Computed values

According to PBEsol ΔSCF on HSE06 geometries, an O atom (bonded to 1 H at 0.99 Å and 2 Al at 1.79 to 1.86 Å; bonded to the added H; 0.4 Å into the amorphous In3GaZn2O8 from the interface) at C on O's site with added H (charge +7; 0.6 Å into the amorphous In3GaZn2O8 from the interface) in a stack of a-Al₂O₃-coated a-In₃GaZn₂O₈ (remark: atoms' shifts narrowly missed their lab check; one small model of the interface; includes a wider rearrangement of the stack; an unsure alignment; atoms move off their sites) has an O 1s binding energy shift relative to the average inside the defect-free amorphous In₃GaZn₂O₈ of 2.77 eV, an initial-state contribution to the O 1s core-level shift relative to the mean line position inside defect-free amorphous In₃GaZn₂O₈ of 1.05 eV and a final-state term in ΔEB(O 1s), taking the interior mean of the defect-free amorphous In₃GaZn₂O₈ as zero of 1.72 eV. According to r2SCAN meta-GGA, a threefold-coordinated In atom (two As neighbors, one O neighbor, one dangling bond) near the Al₂O₃/In-terminated InAs(001) interface (0.7 Å into the InAs from interface 2, the lower cation-terminated (001) face of InAs against Al2O3, total charge 0, reaction: among the atoms of In• + HF, a step that breaks In-As and F-H and forms In-O, In-H and Al-F) (remark: one path at one site in one model; a more direct path may be much lower; not checked against measurements) has an Ea,fwd of 0.07 eV. According to RPBE on rescaled r2SCAN geometries, an extra Ar atom in amorphous TiN (in one cell, at the highest saddle of the easiest endless path, with nearby atoms N 2.36, N 2.37, Ti 2.37, Ti 2.39, Ti 2.48, N 2.55, N 2.60, Ti 2.72 Å away, without zero-point energy) (remark: not checked against measurements; for H in metallic glasses such barriers are mostly above the measured ones; a learned potential made the glass) has a permeation activation energy per atom relative to Ar gas of 7.67 eV. At the HSE06 hybrid DFT level, the point defect Bi_Mg in rutile MgF₂ [P4₂/mnm, no. 136] shows a 300 K emission peak width (FWHM) for capture of a VBM hole by the 0 charge state of 0.82 eV. According to r2SCAN meta-GGA, an O atom (bonded to 3 In; 3.04 Å from the defect) at an O vacancy with one H 3.1 Å away (charge -1; as H on metal; the missing O was bonded to 4 In; the metals nearest to the vacant site are In at 1.7 Å, In at 1.9 Å, In at 2.2 Å, In at 3.1 Å and In at 3.7 Å) in amorphous In-Ga-Zn oxide (In:Ga:Zn = 10:1:1) (remark: not checked against measurements; a learned potential made the glass; it may ionize in a larger cell; metals trap two of the electrons, and in HSE06 such forms are almost never as stable as charge +1; without the cell's charged background, about 0.2 eV higher per unit of positive charge; with the core hole its sign may differ) has an O 1s binding energy shift in the initial-state approximation, relative to the O mean in the pristine film of -0.61 eV and an initial-state O 1s core-level binding energy shift relative to the same atom in the defect-free structure of -0.07 eV. According to r2SCAN+rVV10, a Si atom (in Cl5Si2; bonded to 3 Cl and Si) of the adsorbed product of the step O-H* + Si2Cl6 → O-Si(SiCl3)Cl2* + HCl (SiCl3 = trichlorosilyl) on GaN(0001) with 75% OH and 25% H₂O on the top-layer Ga sites (0.95 nm⁻² coverage) (remark: the slab has an unscreened polarization field; the surface is metastable, as it has a lower form; the product may have lower forms) has a shortest Si-Cl bond distance of 2.04 Å, a longest Si–Cl bond length of 2.05 Å, a length of the Si–Si bond of 2.35 Å and a height along the surface normal, measured from the adsorbate-free slab's topmost heavy atom of 2.9 Å. At the TASK on r2SCAN geometries level, R3m InGaZnO₄ with 11.1% of the In atoms replaced by V (1.4×10²¹ cm⁻³) (Ga/Zn layer-ordered crystal, periodic neutral dopants on Cs sites, pristine r2SCAN cell, no SOC) (remark: not checked against measurements; another form is close in energy, and other methods may prefer it; the relaxation didn't fully converge) shows a folding-corrected conduction band slope dE/dk relative to the undoped band's, at the energy one electron per dopant would fill up to of 0.94, a Bloch character of the unfolded conduction band at the filling level for one electron per dopant atom of 92 %, a V character of the conduction band at the Fermi level corresponding to one electron per dopant of 4.1 % and a pre-doping CB weight on the replaced atom at EF for 1 e⁻ per dopant of 2.8 %. According to r2SCAN ΔSCF on r2SCAN+rVV10 geometries, a surface Ge atom (bonded to 3 Ge, and to Mg of the adsorbate; 0.2 Å below the adsorbate-free surface's top heavy atom; one of 2 alike) beside the adsorbed product of the step MgCp2 → Mg(C5H5)* + C5H5* on clean Ge(100)-p(2×2) with buckled dimers (0.78 nm⁻² coverage) (remark: its lab check passed, but had no case like this; a 3p hole stands in for the 3d one; the product may have lower forms) has an EB(Ge 3d5/2) (adsorbate-free surface E_vac = 0, calibrated to one experimental line) of 33.22 eV, an EB(Ge 3d5/2) − EB(substrate Ge 3d5/2) of -0.58 eV, an initial-state part of BE(Ge 3d5/2) − BE(substrate Ge 3d5/2) of -0.60 eV and a final-state contribution to the Ge 3d5/2 core-level shift relative to the substrate peak of 0.02 eV. At the r2SCAN + Landauer transport level, Ni at the (221)[11̄0] Σ9 STGB of fcc Rh (replacing Rh, 2.31 solute atoms per nm²) (remark: this method missed its lab check on pure metals' clean boundaries; what a magnetic solute adds depends strongly on the functional; the functionals differ on the solute's moment; may not be converged) shows an increase in resistance-area product over the clean boundary of 0.051 fΩ m², a RA product of 0.455 fΩ m², an average electron reflection coefficient of 50.7 % and a Landauer G/A of 1.113 ×10¹⁵ S/m². At the HSE06 hybrid DFT level, the point defect Ba_Ti in cubic SrTiO₃ [Pm3̄m, no. 221] (remark: the host's gap is unsure) shows a transition level (0/2−) above Ev of 1.49 eV and a transition level (0/2−) below Ec of 1.84 eV. At the harmonic transition-state theory on RPBE//rev-vdW-DF2 level, the reaction AlH(CH3)2* → Al(CH3)2* + H* on Al/Ni-terminated NiAl(110) precovered with 7.5 CH3 per nm² (0.94 nm² cell) (remark: the layer rearranges into a lower form than its reference; an adsorbed state may be short-lived; the layer has a lower arrangement that the search missed; counts from the reactant's rearranged layer; the top may be too high, as its layer is in a higher form than the reactant's; the reactant is unbound in this method, so this means little) shows a log10 k_fwd (s⁻¹) at 200 °C of 10.4, a log10 k_fwd (s⁻¹) at 300 °C of 10.9 and a log10 k_fwd (s⁻¹) at 400 °C of 11.2. According to B2GP-PLYP-D3(BJ)//ωB97X-D3(BJ), the gas-phase dissociative electron attachment e⁻ + Co(CO)(NO)(NMe3) → Co(CO)(NMe3) + NO⁻ (remark: not checked against measurements; spin-contaminated; an electronic state is unsure) has a thermochemical reaction threshold ΔE(0 K) of 1.46 eV.